{"formula": "Ba3Ti2O7", "sg": "Fmm2", "case": "self-trapped electron", "xc": "r²SCAN", "EST [eV]": 0.24, "depth of the level below the bottom of the conduction band [eV]": 0.99, "energy cost of the lattice distortion [eV]": 0.75}